First-principles data

Crystal, Space group, System, Theory, Result
monoclinic HfZrMo4O16, "C2, No. 5", P = 10 GPa, HSE06, theoretical lowest direct bandgap 4.345 eV
cubic NbCo2Ge, "Fm-3m, No. 225", -, GGA-PBEsol, ΔH_f -0.26 eV/atom
monoclinic C5H4F2OS2, "C2/c, No. 15", -, r2SCAN+rVV10, atomic volume 12.5 Å³/atom
tetragonal W3As4, "I4/mmm, No. 139", -, PET-OMAD-S (machine-learned potential), elastic stiffness c44 84.42 GPa; ν (Hill average) 0.244; aggregate compressional wave velocity V_P 4.747 km s⁻¹; polycrystalline transverse sound velocity 2.763 km s⁻¹; θ_D^el 364.4 K